DFT results

Task: estimate the r2SCAN meta-GGA result for Ba₂Ga₅Ge₃ (space group P-4m2).
Answer: Ba 5p PDOS per atom integrated over occupied states 5.9, occupied Ba 5p band center relative to the Fermi level -14.08 eV, Ga 4s PDOS per atom integrated over occupied states 1.2, occupied Ga 4s band center relative to the Fermi level -6.36 eV, Ga 4p PDOS per atom integrated over occupied states 2.2 and occupied Ga 4p band center relative to the Fermi level -3.50 eV

Q: What does r²SCAN+rVV10 give for CsSeS (space group P-1)?
A: The Cs 5p PDOS per atom integrated over occupied states is 6.0, the Cs 5p-band center vs. VBM (occupied states) is -8.51 eV, the Se 4p PDOS per atom integrated over occupied states is 4.2, the Se 4p-band center vs. VBM (occupied states) is -3.50 eV, the S 3p PDOS per atom integrated over occupied states is 4.7 and the S 3p-band center vs. VBM (occupied states) is -2.36 eV.

Q: What does r²SCAN+rVV10 give for V₂Se₉ (space group C2/c)?
A: The V 3d PDOS per atom integrated over occupied states is 3.9, the V 3d-band center vs. VBM (occupied states) is -1.77 eV, the Se 4p PDOS per atom integrated over occupied states is 4.2 and the Se 4p-band center vs. VBM (occupied states) is -3.23 eV.

Q: What does r²SCAN+rVV10 give for SbH3F8 (space group P21)?
A: The Sb 5s PDOS per atom integrated over occupied states is 0.6, the Sb 5s-band center vs. VBM (occupied states) is -7.10 eV, the Sb 5p PDOS per atom integrated over occupied states is 0.8, the Sb 5p-band center vs. VBM (occupied states) is -3.79 eV, the H 1s PDOS per atom integrated over occupied states is 0.3 and the H 1s-band center vs. VBM (occupied states) is -6.13 eV.

Task: estimate the r2SCAN meta-GGA result for Li₃BaReN₃ (space group R-3).
Answer: Ba 5p PDOS per atom integrated over occupied states 5.9, Ba 5p-band center vs. VBM (occupied states) -13.24 eV, Re 5d PDOS per atom integrated over occupied states 5.0, Re 5d-band center vs. VBM (occupied states) -4.59 eV, N 2p PDOS per atom integrated over occupied states 4.4 and N 2p-band center vs. VBM (occupied states) -3.79 eV

Q: What does r2SCAN meta-GGA give for Zr₄Cu₃Zn (space group P4/mmm)?
A: The Zr 4d PDOS per atom integrated over occupied states is 3.3, the occupied Zr 4d band center relative to the Fermi level is -2.00 eV, the Cu 3d PDOS per atom integrated over occupied states is 9.6, the occupied Cu 3d band center relative to the Fermi level is -3.37 eV, the Zn 3d PDOS per atom integrated over occupied states is 9.9 and the occupied Zn 3d band center relative to the Fermi level is -7.42 eV.

Task: estimate the r2SCAN meta-GGA result for Nb₄AuSiC₂ (space group P-6m2).
Answer: Nb 4d PDOS per atom integrated over occupied states 4.1, occupied Nb 4d band center relative to the Fermi level -3.33 eV, Au 5d PDOS per atom integrated over occupied states 9.5, occupied Au 5d band center relative to the Fermi level -4.78 eV, Si 3p PDOS per atom integrated over occupied states 2.7 and occupied Si 3p band center relative to the Fermi level -3.22 eV

Task: estimate the r²SCAN+rVV10 result for Na₂Tl₃GaBr₆ (space group C2/m).
Answer: Tl 6s PDOS per atom integrated over occupied states 1.9, Tl 6s-band center vs. VBM (occupied states) -4.29 eV, Tl 6p PDOS per atom integrated over occupied states 0.8, Ga 4s PDOS per atom integrated over occupied states 1.9, Ga 4s-band center vs. VBM (occupied states) -3.18 eV and Ga 4p PDOS per atom integrated over occupied states 0.9